1. LaAuAl (C2/m, monoclinic): MACE-MPA-0 (machine-learned potential) K0 43 GPa
2. Pb₂SnZnS₄ (P4/mmm, tetragonal): PET-MAD-S 1.6 (machine-learned potential) K0 52 GPa
3. FeCoAl₂ (I4₁/amd, tetragonal): GGA-PBEsol K0 193 GPa
4. Ta₂Co (I4/mcm, tetragonal): r²SCAN K0 236 GPa
5. Ti₃TaZn₂C₂ (P3m1, trigonal): PET-MAD-S 1.6 (machine-learned potential) K0 144 GPa
6. BaSrRhH₅ (Imm2, orthorhombic): GGA-PBEsol K0 41 GPa
7. In₂B₂PAsSb₂ (Amm2, orthorhombic): MACE-MPA-0 (machine-learned potential) K0 45 GPa
8. Ga₂RuIr (Fm-3m, cubic): GGA-PBEsol K0 240 GPa
9. Ca₂MgAuN (P4/mmm, tetragonal), in the unit cell of Ca₂MgZnN: GGA-PBEsol K0 59 GPa
10. Rb₂Sn₂AsBi (P3m1, trigonal), in the unit cell of Rb₂Sn₂SbBi: r²SCAN K0 17 GPa
11. Ti₂CoSb (P2₁/m, monoclinic), in the unit cell of Zr₂CoSb: GGA-PBEsol K0 52 GPa
12. TlUF6 (R-3): SevenNet-0 (machine-learned potential) K0 14 GPa
13. Ir₄Co₅Ni (P-6m2, hexagonal): MACE-MPA-0 (machine-learned potential) K0 264 GPa
14. Rb₂PbBr₄ (C2/m, monoclinic): PET-OMat-S (machine-learned potential) (remark: doubtful: it relaxed to a cell whose proportions differ from the given one's by over 8%) K0 9 GPa
15. PtCu₃Al₄ (Im-3m, cubic): GGA-PBEsol K0 152 GPa
16. Pd5GaP (P4/mmm): MACE-MPA-0 (machine-learned potential) K0 152 GPa